Calculated properties

[RPBE//rev-vdW-DF2] reaction CoCl2* + H* → CoCl* + HCl* on Co/Si-terminated CoSi(100) precovered with 15.4 H per nm², supercell area of 1.17 nm² (remark: the program warned about an electronic state; no saddle, and the path may rise further): proposed-path peak energy vs. separately adsorbed products = 0.95 eV
[r2SCAN+rVV10//rev-vdW-DF2] SiH4* decomposition to SiH3* and H* on the (110) face of molybdenum carrying 2.3 acetylacetonate groups per square nanometer, 1.75 nm² cell, acac: acetylacetonate (remark: the same calculation in rev-vdW-DF2 missed its lab check on clean surfaces' barriers; the layer has a lower arrangement that the search missed; no saddle, as the path falls straight to the products): proposed-path peak energy vs. separately adsorbed products = 0.53 eV, E_max(proposed path) − E(gas-phase reactant) = -2.58 eV